ZrO₂:Sr (Pca2₁, 3.12% cation-site substitution, 1.56% of O sites vacant for charge balance), film orientation (111), biaxial strain -1%, one Zr₃₁SrO₆₃ SQS, switching path: uniform, polar ↔ spacer layer swap by LDA (remark: the same calculation in r2SCAN+rVV10 missed its lab check; real films switch at far lower fields) => intrinsic Ec from the steepest slope of the path (forward) 8.8 MV/cm, Ec (intrinsic, max. path slope, backward) 6.0 MV/cm
Hf₀.₅Zr₀.₅O₂:Sr (Pca2₁, 6.25% cation-site substitution, 3.12% of O sites vacant for charge balance), unstressed, a single quasi-random Hf₁₅Zr₁₅Sr₂O₆₂ supercell, uniform P reversal in which polar and spacer layers trade places by PBEsol (remark: the same calculation in r2SCAN+rVV10 missed its lab check; real films switch at far lower fields) => intrinsic Ec from the steepest slope of the path (forward) 5.7 MV/cm, Ec (intrinsic, max. path slope, backward) 1.5 MV/cm
polar orthorhombic (Pca21) Hf0.5Zr0.5O2 with Y on 6.25% of the cation sites and compensating vacancies on 1.56% of the O sites, (111) film at -1% biaxial strain, one quasi-random Hf15Zr15Y2O63 cell, uniform polarization reversal with oxygen crossing the cation planes, through Pbcm by r2SCAN (remark: the same calculation in r2SCAN+rVV10 missed its lab check; real films switch at far lower fields) => intrinsic Ec from the steepest slope of the path (forward) 17.4 MV/cm, Ec (intrinsic, max. path slope, backward) 16.5 MV/cm
ZrO₂:Ga (Pca2₁, 6.25% cation-site substitution, 1.56% of O sites vacant for charge balance), cell relaxed to zero stress, single Zr₃₀Ga₂O₆₃ SQS, all units switched together through Pbcm, oxygen penetrating the cation planes by r2SCAN+rVV10 (remark: this method missed its lab check; real films switch at far lower fields) => intrinsic Ec from the steepest slope of the path (forward) 14.5 MV/cm, Ec (intrinsic, max. path slope, backward) 12.5 MV/cm
Hf₀.₅Zr₀.₅O₂ (Pca2₁), (111) film with εxx = εyy = -2% in the film plane, one Hf₁₆Zr₁₆O₆₄ SQS supercell, homogeneous reversal via space group Pbcm, O atoms traversing the cation planes by LDA (remark: the same calculation in r2SCAN+rVV10 missed its lab check; real films switch at far lower fields) => intrinsic Ec from the steepest slope of the path (forward) 18.0 MV/cm, Ec (intrinsic, max. path slope, backward) 17.5 MV/cm
HfO₂:Gd (Pca2₁, 6.25% cation-site substitution, 1.56% of O sites vacant for charge balance), unstressed, a single quasi-random Hf₃₀Gd₂O₆₃ supercell, uniform P reversal in which polar and spacer layers trade places by r2SCAN+rVV10 (remark: this method missed its lab check; another path to the same state is lower; real films switch at far lower fields) => intrinsic Ec from the steepest slope of the path (forward) 16.7 MV/cm, Ec (intrinsic, max. path slope, backward) 13.8 MV/cm
HfO₂:Cd (Pca2₁, 3.12% cation-site substitution, 1.56% of O sites vacant for charge balance), zero stress, single Hf₃₁CdO₆₃ SQS, homogeneous polarization switching via the tetragonal phase by LDA (remark: the same calculation in r2SCAN+rVV10 missed its lab check; real films switch at far lower fields) => intrinsic Ec from the steepest slope of the path (forward) 15.1 MV/cm, Ec (intrinsic, max. path slope, backward) 13.5 MV/cm
HfO₂:Mg (Pca2₁, 3.12% cation-site substitution, 1.56% of O sites vacant for charge balance), (111) film with εxx = εyy = -1% in the film plane, one Hf₃₁MgO₆₃ SQS supercell, homogeneous reversal via space group Pbcm, O atoms traversing the cation planes by PBEsol (remark: the same calculation in r2SCAN+rVV10 missed its lab check; real films switch at far lower fields) => intrinsic Ec from the steepest slope of the path (forward) 17.6 MV/cm, Ec (intrinsic, max. path slope, backward) 17.6 MV/cm